| Compound | Symmetry | System | Functional | Remark | Computed photon energy of the first bright exciton (counted from G0W0's gap) [eV] |
|---|---|---|---|---|---|
| LiBiO2 | P21/c | gap: G0W0 | the Bethe-Salpeter equation (on r2SCAN's bands, from G0W0's gap) | - | 3.60 |
| Ba4Bi2ScTaO12 | P2/m | gap: G0W0 | the Bethe-Salpeter equation (on r2SCAN's bands, from G0W0's gap) | - | 1.80 |
| Ba2Re2O9 | Pnma | gap: G0W0 | the Bethe-Salpeter equation (on r2SCAN's bands, from G0W0's gap) | - | 3.74 |
| TaSb3O8 | P-1 | gap: G0W0 | the Bethe-Salpeter equation (on r2SCAN's bands, from G0W0's gap) | - | 4.21 |
| Rb3NaEr2(IO3)F9 | R3m | gap: G0W0 | the Bethe-Salpeter equation (on r2SCAN's bands, from G0W0's gap) | 4f levels left out | 6.03 |
| Cs4Sn2Br3Cl9 | P4mm | gap: G0W0 | the Bethe-Salpeter equation (on r2SCAN's bands, from G0W0's gap) | - | 4.02 |
| Mg2Al3O6 | I-43m | gap: G0W0 | the Bethe-Salpeter equation (on r2SCAN's bands, from G0W0's gap) | - | 3.26 |
| SiO(SeO3) | Pna21 | - | the Bethe-Salpeter equation (on r2SCAN's bands, from G0W0's gap) | - | 5.01 |